F⁻ production by DEA to gas-phase SiF(NH2)2 with Si(NH2)2 as the neutral fragment was studied in B2GP-PLYP-D3(BJ)//ωB97X-D3(BJ) (remark: not checked against measurements), where its thermochemical reaction threshold ΔE(0 K) equals 1.20 eV. the gas-phase dissociative ionization e⁻ + SeH(SMe) → Se(SMe) + H⁺ + 2 e⁻ was studied in CCSD(T)//ωB97X-D3(BJ) (remark: not checked against measurements), where its thermochemical reaction threshold ΔE(0 K) equals 16.38 eV. Within a collision-limit estimate on ωB97M-V//PBE0-D3(BJ), the gas-phase reaction [MoCl5]2 → 2 MoCl5 (remark: not checked against measurements; a ground state's spin is unsure; at the collision or kT/h limit) is found to have an upper bound on log10(k∞/s⁻¹) at 200 °C of 13.0 and an upper bound on log10(k∞/s⁻¹) at 300 °C of 13.1. Within LAK on r2SCAN geometries, an In atom (bonded to 6 O; 2.53 Å from the defect) at interstitial H (charge -1; as a hydroxyl; nearest metals Zn at 2.4 Å, In at 2.5 Å, Zn at 2.7 Å, Zn at 2.7 Å and In at 2.9 Å) in amorphous In-Ga-Zn oxide (In:Ga:Zn = 2:1:2) (remark: such values missed their lab check, which had only other elements; a learned potential made the glass; metals trap two of the electrons, and in HSE06 such forms are almost never as stable as charge +1; includes a lasting rearrangement of the glass) is found to have a ¹¹⁵In quadrupole coupling C_Q (eQV_zz/h) of -234 MHz.